InGaZnO4 in the amorphous state, Ga atom (bonded to 4 O; 2.98 Å from the defect) at interstitial H (charge -1; as H on metal; nearest metals Zn at 1.7 Å, Ga at 1.8 Å, Zn at 2.7 Å, Ga at 2.9 Å and Zn at 3.0 Å) | r2SCAN (remark: such values missed their lab check; a learned potential made the glass; usually not the lowest form at this charge) | quadrupole coupling C_Q of ⁷¹Ga: 11.8 MHz | field-gradient asymmetry η: 0.22